First-principles data

With r²SCAN, we obtain for AcPtSb in P213 a volume of 29.1 Å³/atom.